Calculated properties

CsCl-type PdAl, +2.4% biaxial strain in the (001) plane | LDA | density of states within about 0.2 eV of the Fermi level: 0.321 states/eV per atom | mean Fermi velocity: 10.25 10⁵ m/s
NbCu3 (P4/nmm), on the lattice of NbAu3 | PBEsol | density of states within about 0.2 eV of the Fermi level: 0.743 states/eV per atom
orthorhombic Mo2SbP (Pmn2_1) | r2SCAN | density of states within about 0.2 eV of the Fermi level: 0.506 states/eV per atom
monoclinic Ca2HfZrSb4 (P2/m) | r2SCAN | density of states within about 0.2 eV of the Fermi level: 0.171 states/eV per atom
orthorhombic CdZrZnSn (Pmmm) | r2SCAN+D3(BJ)-ATM | density of states within about 0.2 eV of the Fermi level: 0.311 states/eV per atom | mean Fermi velocity: 7.276 10⁵ m/s
tetragonal AgAl (P4/mmm) | HSE03 | density of states within about 0.2 eV of the Fermi level: 0.344 states/eV per atom | mean Fermi velocity: 9.631 10⁵ m/s
trigonal Rh2In2Sn (P-3m1) | mBEEF | density of states within about 0.2 eV of the Fermi level: 0.414 states/eV per atom
trigonal LaZnAs (P3m1), on the lattice of LaAuAs | HSE06 | density of states within about 0.2 eV of the Fermi level: 0.117 states/eV per atom
AuIn2 (P4/mmm), on the lattice of PdIn2 | optB88-vdW | density of states within about 0.2 eV of the Fermi level: 0.299 states/eV per atom
hexagonal Mg4IrPtSi2 (P-6m2) | LDA | density of states within about 0.2 eV of the Fermi level: 0.163 states/eV per atom
ZnPbAs2 (R3m) | v2-sregTM | density of states within about 0.2 eV of the Fermi level: 0.121 states/eV per atom
Sc2LaNi (P4mm) | HISS | density of states within about 0.2 eV of the Fermi level: 1.000 states/eV per atom | mean Fermi velocity: 2.528 10⁵ m/s
tetragonal SrAgGa3 (I4mm) | HSE06 | density of states within about 0.2 eV of the Fermi level: 0.311 states/eV per atom
hexagonal TbCu2Al3 (P6/mmm) | PBEsol | density of states within about 0.2 eV of the Fermi level: 1.528 states/eV per atom | spin polarisation near the Fermi level: -83.62 % | largest spin moment on one atom: 5.854 μB
tetragonal Ba2Sb (I4/mmm), -1.5% uniaxial strain along [110] | LAK (remark: doubtful) | density of states within about 0.2 eV of the Fermi level: 0.413 states/eV per atom
orthorhombic Ba2Zn4Al2SiGe (Amm2), -1.5% uniaxial strain along [001] | r2SCAN | density of states within about 0.2 eV of the Fermi level: 0.365 states/eV per atom | energy relative to the unstrained cell: 0.970 meV/atom | uniaxial stress, positive in tension: -1.075 GPa
tetragonal Nb2Cu (P4/nmm), on the lattice of Nb2Au | r2SCAN | density of states within about 0.2 eV of the Fermi level: 0.785 states/eV per atom | Drude plasma energy (mean over directions): 4.534 eV | Drude plasma energy (in the basal plane): 4.811 eV | Drude plasma energy (along c): 3.923 eV | resistivity times mean free path, ρλ (mean over directions): 10.95 10⁻¹⁶ Ω m² | resistivity times mean free path, ρλ (in the basal plane): 9.376 10⁻¹⁶ Ω m²
CoMn3Ni4 (P4/mmm), +2.4% uniaxial strain along [110] | LDA (remark: not the ground state) | density of states within about 0.2 eV of the Fermi level: 1.529 states/eV per atom | spin polarisation near the Fermi level: 1.64 % | largest spin moment on one atom: 1.648 μB
TiNbAl4 (F-43m) | OFR2 | density of states within about 0.2 eV of the Fermi level: 0.463 states/eV per atom
tetragonal LaIrGa3 (I4mm), on the lattice of LaNiGa3 | SOGGA | density of states within about 0.2 eV of the Fermi level: 0.538 states/eV per atom
orthorhombic NiSnSb (Pmn2_1) | r2SCAN+rVV10 | density of states within about 0.2 eV of the Fermi level: 0.275 states/eV per atom
BaAuCu (P-6m2) | LDA | density of states within about 0.2 eV of the Fermi level: 0.421 states/eV per atom | mean Fermi velocity: 5.334 10⁵ m/s
orthorhombic NbPS (Immm) | HISS | density of states within about 0.2 eV of the Fermi level: 0.206 states/eV per atom
VIr3 (Pm-3m) | rSCAN | density of states within about 0.2 eV of the Fermi level: 0.475 states/eV per atom | mean Fermi velocity: 5.212 10⁵ m/s
hexagonal dicobalt silicide (P6_3/mmc) | LDA | density of states within about 0.2 eV of the Fermi level: 0.876 states/eV per atom
hexagonal KTlSi (P-6m2) | r2SCAN+D4 | density of states within about 0.2 eV of the Fermi level: 0.077 states/eV per atom
cubic IrRhCdGa (F-43m) | PBEsol | density of states within about 0.2 eV of the Fermi level: 0.301 states/eV per atom | mean Fermi velocity: 7.560 10⁵ m/s | shear modulus (Hill average): 63.14 GPa | Young's modulus (Hill average): 171.7 GPa | elastic constant C11: 273.6 GPa | elastic constant C12: 169.7 GPa
CaIr2SiGe (I4mm) | PBEsol | density of states within about 0.2 eV of the Fermi level: 0.279 states/eV per atom | shear modulus (Hill average): 85.25 GPa | Young's modulus (Hill average): 213.6 GPa | elastic constant C11: 273.9 GPa | elastic constant C12: 108.6 GPa | elastic constant C13: 79.69 GPa
hexagonal SrAuSn (P6_3/mmc) | LDA (remark: doubtful: it relaxed to a cell whose proportions differ from the given one's by over 8%) | density of states within about 0.2 eV of the Fermi level: 0.657 states/eV per atom
MgRh2NiC (P4/mmm), -2.4% biaxial strain in the (110) plane, other dimensions held | LDA | density of states within about 0.2 eV of the Fermi level: 0.256 states/eV per atom | energy relative to the unstrained cell: 23.55 meV/atom | mean in-plane stress, positive in tension: -13.90 GPa
CaCuIn2 (Cmcm) | r2SCAN | density of states within about 0.2 eV of the Fermi level: 0.281 states/eV per atom
MnP-type NiSi (Pnma), -3% uniaxial strain along [001], other dimensions held | r2SCAN | density of states within about 0.2 eV of the Fermi level: 0.231 states/eV per atom | energy relative to the unstrained cell: 8.634 meV/atom | uniaxial stress, positive in tension: -8.144 GPa